When hexagonal CdS(11-20) deposited on tetragonal CuAlS2(110) is calculated with r²SCAN+rVV10 with HSE06 band edges, the valence band offset Ev(CdS) − Ev(CuAlS2) is -0.83 eV and the conduction band offset Ec(CdS) − Ec(CuAlS2) is -1.78 eV.
When Pnma TaVO5(100) on R-3m Sr3P2O8(01-12) is calculated with r²SCAN+rVV10 with HSE06 band edges, the valence band offset Ev(TaVO5) − Ev(Sr3P2O8) is -0.26 eV and the conduction band offset Ec(TaVO5) − Ec(Sr3P2O8) is -4.30 eV.
We ran r²SCAN+rVV10 with HSE06 band edges on P-4m2 InGaSb2(001) [zincblende (100)] on R-3m AgScO2(01-12) and found that its valence band offset Ev(InGaSb2) − Ev(AgScO2) is 2.64 eV and its conduction band offset Ec(InGaSb2) − Ec(AgScO2) is -0.77 eV.